When NbFeSr₂O₆ [Cmmm] is calculated with r2SCAN+U, the ρ is 5.51 g/cc and the formation energy ΔE_cp relative to the most competing phases is 20 meV atom⁻¹.
When EuPF₇ [R3] is calculated with r2SCAN+U, with Eu²⁺ and U = 5 eV, the energy position of the first unoccupied 4f state from r²SCAN+U is 14.0 eV and the position of the highest occupied 4f level (r2SCAN+U) is 2.9 eV.
When Sn₂Cu₂Ba [C2/m] is calculated with r2SCAN, the ρ is 6.81 g/cc, the formation energy ΔE_cp relative to the most competing phases is 34 meV atom⁻¹, the cohesive energy is 3.65 eV per atom and the total density of states (TDOS) at E_F is 0.41 per eV per atom.
We ran r2SCAN, harmonic on La₃Ca₂K₃S₈ [R3̄m] (element: Ca) and found that its 1D u_rms(Ca) at 298 K (r2SCAN) is 0.117 Å.
We ran PBEsol+DMFT at 600 K, paramagnetic on Ni3Se2S [P63/mmc] (double counting: following, kelvin: 600) and found that its paramagnetic DMFT band gap is 0.0 eV, its m*/m_DFT from DMFT is 1.6, its DMFT electronic specific heat coefficient per formula unit is 11.7 mJ/(mol K²), its maximum persistent local magnetic moment along one axis in the paramagnetic state (DMFT) is 0.2 Bohr magnetons and its largest instantaneous local magnetic moment along one axis from DMFT is 1.08 Bohr magnetons.
When WMoCl6 [P1] is calculated with r2SCAN+rVV10, the ρ is 4.58 g/cc, the formation energy ΔE_cp relative to the most competing phases is 8 meV atom⁻¹ and the cohesive energy is 3.93 eV per atom.
When Rh₂CrFeO₆ [R3] is calculated with r2SCAN+U, the calculated direct gap E_g^dir is 1.42 eV.
We ran PBE on TiVSb [P-3m1] and found that its bulk modulus B is 114 GPa.
When MnRb₂F₆ [Fm3̄m] is calculated with r2SCAN+U (remark: the magnetic order is undecided), the highest magnetic moment on any atom is 2.50 Bohr magnetons, the saturation magnetisation μ_0M_s is 0.23 T and the energy advantage of parallel spin alignment over the best alternative arrangement is 0.0 meV per magnetic atom.
We ran r2SCAN on Na3LiBa [I4mm] and found that its formation enthalpy is 0.04 eV per atom.
We ran r2SCAN on MgVO3 [R3c] and found that its formation enthalpy is -2.76 eV per atom.
We ran r2SCAN on TaRuK₂O₆ [P4/mmm] and found that its ρ is 6.20 g/cc, its formation energy ΔE_cp relative to the most competing phases is 25 meV atom⁻¹ and its cohesive energy is 5.45 eV per atom.